DFT results

DFT-r2SCAN predicts that Gd3CdC in Pm-3m has a net moment of 4.52 μB per atom.
DFT-r2SCAN gives tetragonal NaCa2GdS4 (sodium calcium gadolinium sulfide) in I4/mmm, tetragonal a net moment of 0.00 μB per atom.
DFT-r2SCAN gives cubic PuPtPb intermetallic in F-43m, cubic a net moment of 0.00 μB per atom.
r2SCAN+rVV10 gives tetragonal CaInAlTe4 (calcium indium aluminum telluride) in I-4, tetragonal a net moment of 0.00 μB per atom.
r2SCAN+U predicts that FeTaV2O8 in P2/m (remark: the magnetic order is undecided) has a net moment of 0.25 μB per atom.
DFT-r2SCAN gives monoclinic CsTiF5 (cesium titanium fluoride) in C2/m, monoclinic a net moment of 0.00 μB per atom.
DFT-r2SCAN predicts that tetragonal KOH (caustic potash) in P4/nmm, tetragonal has a net moment of 0.00 μB per atom.
r2SCAN+rVV10 predicts that tetragonal WNBr3 in P-421m, tetragonal has a net moment of 0.00 μB per atom.